Simulation summary

Formula, Space group, Case, Theory, Net moment [μB per atom]
MnNi3, P63/mmc, "(0001)-oriented surface, 8.1 Å thick film", DFT-r2SCAN, 1.51
Zr2Fe3Si, P63/mmc, "(10-10)-oriented surface, 12.8 Å thick film", DFT-r2SCAN, 0.89
Ir2PtCo3, P4/mmm, -, r2SCAN-L, 0.63
VIr2, I41/amd, -, DFT-r2SCAN, 0.12
IrF4, Fdd2, "(010) surface, 14.3 Å film", DFT-r2SCAN, 0.33
Ga2V2O7, C2/m, -, r2SCAN+rVV10, 0.18
U2N3, P-3m1, "(0001)-oriented surface, 11.3 Å thick film", PBEsol+SOC, 0.51
Ba2LaRhO6, Fm-3m, "(110) surface, 9.0 Å film", DFT-HSE06, 0.20